Computed values

the reaction MoBr4(g) + 2 BH3(g) → Mo(s) + 2 BHBr2(g) + 2 H2(g); ωB97M(2) with measured sublimation enthalpies (remark: the same calculation in ωB97M-V missed its lab check); 298 K reaction enthalpy: -2.79 eV
reaction RuCl4(g) + Si2H6(g) → Ru(s) + 2 SiCl2(g) + 3 H2(g); ωB97M-V with measured sublimation enthalpies (remark: this method missed its lab check); 298 K reaction enthalpy: -3.48 eV